| Crystal | Space group | System | Functional | Remark | Result |
|---|---|---|---|---|---|
| ZrCo6Si6 | P6/mmm | - | PBEsol | - | DOS within ~0.4 eV of E_F 0.650 states/eV per atom |
| SnGeO₂Se₂ | Cmmm | - | SevenNet-0 (machine-learned potential) | doubtful: it relaxed to a cell whose proportions differ from the given one's by over 8% | lowest zone-center optical phonon frequency (negative if imaginary) -51.34 cm⁻¹ |
| ordered In₀.₅Ga₀.₅As | P3m1 | - | PBE | - | formation enthalpy -0.26 eV per atom |
| Bi₂S₃ (bismuth sulfide) | - | two-dimensional (2D) nanosheet, +2% biaxial strain in its plane | PBE0@PBE | - | ionization potential 7.24 eV |
| In6SbAs2P3 | P31m | +1% biaxial strain in the (0001) plane | PET-MAD-S 1.6 (machine-learned potential) | without LO-TO splitting | highest-frequency Γ mode without LO–TO splitting 299 cm⁻¹ |
| BiAg₃ | Pm3̄m | - | PET-OMAD-S (machine-learned potential) | - | bulk elastic modulus 82 GPa |
| ordered MoS₀.₂₅Se₁.₇₅ | P3m1 | -0.5% biaxial strain in the (0001) plane | PBE+D3(BJ) | - | relative change in the (0001) interplanar spacing 0.207 % |
| ordered W₀.₅Mo₀.₅S₂ | - | two-dimensional (2D) nanosheet, -0.75% biaxial strain in its plane | GFN1-xTB (tight binding) | - | total energy per atom referenced to zero strain 1.316 meV atom⁻¹; average in-plane stress σ_2D (+ tensile, − compressive) -0.951 N/m |
| Ga₃In₂AlN₆ | Cm | +1.5% uniaxial strain along [100], other dimensions held | PBE | - | electron band mass 0.12 m_0 |
| WTaTiSi₆ | P2 | -1.5% uniaxial strain along [001] | r2SCAN | - | DOS within ~0.2 eV of E_F 0.309 states/eV per atom; total energy per atom referenced to zero strain 3.776 meV atom⁻¹; applied uniaxial stress (σ > 0 for tension) -5.762 GPa |
| AlCo₂Ta | P4/mmm | spins alternating (110) planes | PBEsol | - | crystallographic density D_x 10.66 g/cm^3; average nearest-neighbor distance 2.545 Å |
| NbTiPb₂O₆ | P4/mmm | - | PBEsol | - | net spin moment 0.01 Bohr magnetons per atom |